Simulation summary

According to HSE06-D3(BJ)//r2SCAN+rVV10, a neutral Te atom on Si's site in Si(001)-(2×1):Br (periodic surface cell, 2.36 nm²) (remark: r2SCAN+rVV10 missed its lab check; includes a rearrangement of the surface; its electronic state is in doubt) has a ΔE$_{seg}$ (L9 → L3, sub-dimer-row site), <0 favourable of -0.30 eV.